| crystal | symmetry | case | functional | remark | result |
|---|---|---|---|---|---|
| BMgRh₃ | Pm3̄m, #221 | - | GGA-PBEsol | - | atomic volume 13.3 Å3/atom |
| AgAuN₄Te₂ | P1̄, #2 | uniaxial [010] strain of +0.75% | HSE06+D3 | - | computed band gap 0.68 eV |
| Ge₃PbSi | Imm2, #44 | +3% [010] uniaxial strain, lateral dimensions fixed | HSE | - | computed band gap 0.00 eV |
| NaLiCdO2 | C2/m | +2.25% biaxial strain in the (001) plane | MACE-MPA-0 (machine-learned potential) | - | lowest q = 0 optical phonon frequency ν_opt (minus sign if imaginary) 54.22 1/cm |
| Co₂FeNNi | P4/mmm, #123 | with the lattice vectors of FeCo₂PdN | PBEsol+DMFT | - | computed band gap 0.00 eV |
| Ti2Cr | Cmcm | -2.4% uniaxial strain along [010] | r²SCAN | - | atomic volume 14.9 Å3/atom |
| GeTiV | I4/mmm, #139 | +1% [100] uniaxial strain, lateral dimensions fixed | GGA-PBEsol | without LO-TO splitting | maximum zone-center phonon frequency (no LO-TO splitting) 320 1/cm |
| NbTe (niobium monotelluride) | P6̄m2, #187 | - | optB88-vdW | - | formation energy -0.04 eV atom⁻¹ |